DFT results

Compound  Symmetry  System  Functional  Remark  Result
orthorhombic CsY₂F₇  Cmmm, no. 65  neutral V(F) (site 1 of 3), 40-atom cell, from the pure elements  DFT (LDA)  doubtful: it includes the strain energy of another functional's geometry  formation enthalpy 6.86 eV
cubic Sr₄CaB₃N₆  Im3̄m, no. 229  C(N), 1 in 12  MS-B86bl  -  density of states within about 0.4 eV of the Fermi energy 0.298 states/eV per atom
monoclinic Mo₂Ge₃  C2/m, no. 12  (100) surface plane, 11.1 Å film  DFT-HSE06  -  calculated E_gap 0.00 eV
orthorhombic RuNiAl  Cmcm, no. 63  (001) surface plane, 7.5 Å film  DFT-PBEsol  -  density of states within about 0.2 eV of the Fermi energy 1.014 states/eV per atom